Calculated properties

formula, symmetry, system, method, remark, result
Rb2KTa3O9, P3m1, -, r2SCAN, -, total (electronic + ionic) dielectric constant 80
IrZn2Ge, -, "(0001) film, about 8 Å thick (on the ordered crystal's own axes)", TASK, -, calculated electronic band gap 0.0 eV
SrBiO3, R3, "neutral Sr vacancy (site 1 of 2), 30-atom cell", PBEsol, doubtful, net spin magnetic moment per cell 0.251 μB; maximum local spin moment 0.042 μB
Sc3Sb2Te, C2/c, -, r2SCAN, -, cell parameter a 7.216 Å; b 12.51 Å; length of lattice vector c 7.209 Å; volumetric mass density 5.479 g cm⁻³; nearest-neighbor distance averaged over all atoms 2.914 Å; β angle of the conventional unit cell 109.5 degrees
K2HgCl4, C2/m, "(010) facet, 10.4 Å slab", TASK, -, VBM depth below vacuum 7.4 eV
Tl2SeBr6, I4/m, "(101) facet, 5.9 Å slab", r2SCAN, -, surface energy γ 0.1 J/m^2
PtAgCu5Al, R3m, "(11-20) surface, 10.4 Å film", HSE06, -, calculated electronic band gap 0.0 eV
ordered CsNa0.5Li1.5As, Pm, "neutral sodium-on-arsenic antisite (next to 4 Li and 2 Na), 32-atom host supercell", LDA, -, calculated widest DOS gap near the Fermi level E_F 0.750 eV; calculated ε(lowest unoccupied) − ε(highest occupied) 0.000 eV